Simulation summary

Within r2SCAN+SOC, CuAl2Se4 (I-42m, No. 121) is found to have a density of states within about 0.2 eV of the Fermi level of 0.574 states/eV per atom.
Within HSE06, the PtAuAgZn (110) surface (P4mm, No. 99) (d_slab = 8.1 Å) (remark: doubtful: it includes the strain energy of another functional's geometry) is found to have a surface energy of 1.21 J/m².
Within HSE12s, the Ba2PdSn6 (10-10) surface (P-3m1, No. 164) (d_slab = 17.8 Å) (remark: doubtful: it includes the strain energy of another functional's geometry) is found to have a surface energy of 0.35 J/m².
Within PBEsol, Ba2SrFeSn2O9 (P3m1, No. 156) is found to have a formation energy of -2.20 eV per atom.
Mg3TlInGa3 (C2) was studied in r2SCAN (remark: doubtful: it includes the strain energy of another functional's geometry), where its energy of mixing from Mg3In2Ga3 and Mg3Tl2Ga3 in the Immm structure equals 4.712 meV/atom.
Within PBEsol, Zn substituting for Cu (next to 3 In and 6 Y) in YCuIn (P31m) (1 in 9) is found to have a substitution energy of -0.09 eV.
Within r2SCAN+D3(BJ), the point defect Sn_{Ta} in monoclinic lanthanum tantalate (1 of 4 replaced) (remark: doubtful: it includes the strain energy of another functional's geometry) is found to have a substitution energy of 7.14 eV.
Within TM, the neutral point defect Li_{Mo} in layered LiMoO2 (R-3m, No. 166) (28-site supercell, all Δμ = 0 relative to the elemental phases) (remark: doubtful: it includes the strain energy of another functional's geometry) is found to have a formation energy of -2.46 eV.
Within PBEsol, the point defect O_{F} (site 1 of 3) in CaCuF5 (C2/c, No. 15) (10% O-doped) (remark: not the ground state) is found to have a density of states within about 0.4 eV of the Fermi level of 0.326 states/eV per atom, a spin polarisation near the Fermi level of -40.27 %, a net spin moment of the cell of 3.007 μB and a largest spin moment on one atom of 0.706 μB.
Within HISS, the (010) surface of Cd2SeTe (Cm) (6.7 Å film) is found to have a theoretical smallest direct gap of 2.741 eV.
Within HSE06, the neutral point defect v_{N} in AlB3N4 (P-43m, No. 215) (64 atoms per supercell) is found to have a theoretical widest gap near the Fermi level of 2.653 eV, a theoretical gap between filled and empty levels of 0.000 eV, a net spin moment of the cell of 1 μB and a largest spin moment on one atom of 0.128 μB.
Within TM, a neutral Ti-on-Zn antisite in Ti2ZnAl (P4/mmm) (32-atom cell) is found to have a density of states within about 0.4 eV of the Fermi level of 0.976 states/eV per atom.
Within PBEsol, Ti5Nb (Amm2) is found to have a lowest optical phonon at the zone centre (negative if imaginary) of 79.33 cm⁻¹.
Within TM, the BaAu2InSn (100) surface (I-4m2, No. 119) (d_slab = 6.9 Å) (remark: doubtful: it includes the strain energy of another functional's geometry) is found to have a surface energy of 0.87 J/m².
The (100) surface of Ni2Si (P4/nmm) (15.3 Å film) was studied in r2SCAN+rVV10, where its work function equals 4.86 eV. Experimentally, Ni2Si (Pnma) has a work function of 4.94 eV.
the Ti4IrRh (101) surface (P4/mmm, No. 123) (d_slab = 8.7 Å) was studied in r2SCAN, where its mean distance to the nearest neighbour equals 2.584 Å, its distance between the film's outermost nuclei equals 7.664 Å and its shortest distance between two atoms equals 2.491 Å.